Computed values

1. NiBiO3 in R-3c, rhombohedral: OFR2 electronic DOS in a window of about ±0.2 eV centered on the Fermi energy 0.404 states/eV per atom
2. Pb2NaLiCl6 in R3, rhombohedral, ordering with R3 symmetry, 12% of pairs unlike: PBEsol configurational energy relative to the ordered R3 structure containing 100% unlike pairs 28.40 meV atom⁻¹
3. Ag10AuPt in Cm, monoclinic: r²SCAN volume per atom 17 Å³/atom
4. Ni2MoZrGe4 in P4mm, tetragonal: SevenNet-l3i5 (machine-learned potential) (remark: doubtful: it relaxed to a cell whose proportions differ from the given one's by over 8%) polycrystalline shear modulus in the Voigt-Reuss-Hill approximation 53.56 GPa, E_Hill 142.3 GPa, elastic stiffness coefficient c11 198.4 GPa, elastic stiffness coefficient c12 103.0 GPa, elastic stiffness coefficient c13 109.1 GPa, elastic stiffness coefficient c33 207.8 GPa
5. HfZrTi2Te8 in P2/m, -1.5% uniaxial strain along [100]: HSE06+D3(BJ) electronic DOS in a window of about ±0.4 eV centered on the Fermi energy 0.247 states/eV per atom
6. HgCd2Mg2Te5 in Cm, monoclinic, -1% (001) biaxial strain: PBEsol hole eff. mass (directional harmonic avg.) 0.216 mₑ, E_strained − E_unstrained 1.089 meV atom⁻¹, mean in-plane normal stress in the tension-positive convention -0.481 GPa
7. Ru6Ge2Si in P-62m: AM05 calculated bandgap energy 0.0 eV
8. Pt10Mg2As3P in C2, monoclinic: HSE06 (remark: doubtful: it relaxed to a cell whose proportions differ from the given one's by over 8%) electronic DOS in a window of about ±0.4 eV centered on the Fermi energy 0.363 states/eV per atom